Calculated properties

## the gas-phase reaction B(OEt)3 → B(OEt)2 + OEt
ωB97M(2)//PBE0-D3(BJ) results
remark: not checked against measurements
bond-breaking enthalpy at 298 K: 565.3 kJ/mol

## the aqueous reaction HCl + Mo(O)2(OH)(OMo(O)2(OH)) → Mo(O)2Cl(OH) + Mo(O)2(OH)2, undissociated molecules at 1 mol/L in pure water, no explicit solvent
ωB97M-V/SMD//B3LYP-D4 results
remark: checked against only a few measurements
change in Gibbs energy on reaction at 25 °C: -11.8 kJ/mol
reaction electronic energy: -9.3 kJ/mol

## gaseous MnCl(CO)5, name: pentacarbonylchloromanganese
PBE0-D3(BJ)//ωB97X-D3(BJ) results
remark: not checked against measurements
adiabatic electron affinity (AEA): 1.59 eV
first VDE of the corresponding monoanion: 2.39 eV

## InGaZnO₄ (amorphous, quench rate = 270 K/ps), In atom (with a share of the trapped electrons; neighbours O at 2.22, 2.24 and 2.36 Å; nearest metal Ga at 3.05 Å; 2.69 Å from the defect) at interstitial H (charge -1; as a hydroxyl; nearest metals Zn at 2.5 Å, In at 2.5 Å, In at 2.7 Å, Zn at 2.7 Å and Zn at 2.8 Å)
HSE06 on r2SCAN geometries results
remark: such values missed their lab check, which had only other elements; a learned potential made the glass; the structure isn't a minimum in HSE06; it may ionize in a larger cell; metals trap two of the electrons, and in HSE06 such forms are almost never as stable as charge +1; includes a lasting rearrangement of the glass
¹¹⁵In quadrupolar coupling constant C_Q: -289 MHz
asymmetry parameter η of the electric field gradient tensor: 0.41